Calculated properties

When the LuNiGa (210) surface [Pnma, No. 62] (no spin) is calculated with DFT-r2SCAN, the E_vac − E_F is 3.7 eV.
We ran DFT-r2SCAN on the Hf₃Ni₇ (01-1) surface [P-1, No. 2] (no spin) and found that its E_vac − E_F is 4.3 eV.
When the Ti₂Mn₃Ge (10-10) surface [P6₃/mmc, No. 194] is calculated with DFT-r2SCAN, the E_vac − E_F is 4.4 eV.
We ran DFT-r2SCAN on the Co₂Ga₃ (01-11) surface [P-3m1, No. 164] and found that its E_vac − E_F is 4.5 eV.
We ran r2SCAN+rVV10 on the (01-15) surface of Ge3Te4 [R-3m] and found that its E_vac − E_F is 4.7 eV.
When the EuGa₄ (112) surface [I4/mmm, No. 139] is calculated with DFT-r2SCAN, the E_vac − E_F is 3.9 eV.
When the orthorhombic nickel monogermanide (101) surface [Pnma, No. 62] (no spin) is calculated with DFT-r2SCAN, the E_vac − E_F is 4.9 eV.
When the Y₃Pt (010) surface [Pnma, No. 62] is calculated with DFT-r2SCAN, the E_vac − E_F is 2.9 eV.
We ran DFT-r2SCAN on the Th₂TiAl₃ (11-20) surface [R-3m, No. 166] and found that its E_vac − E_F is 3.9 eV.
When the AuBe (100) surface [P2₁3, No. 198] is calculated with DFT-r2SCAN, the E_vac − E_F is 4.8 eV.
When the (11-2) surface of FeCo4Al [C2/m] is calculated with DFT-r2SCAN, the E_vac − E_F is 4.8 eV.
We ran DFT-r2SCAN on the Mn₃Ga₄ (11-3) surface [C2/m, No. 12] and found that its E_vac − E_F is 4.5 eV.